Calculated properties

O6 Se2 Zr1 (P2₁, monoclinic)
functional: r2SCAN+rVV10
theoretical density: 4.25 g/cc
cohesive energy: 4.97 eV/atom
measured: O6 Se2 Zr1 (phase not stated): density = 4.3 g/cm³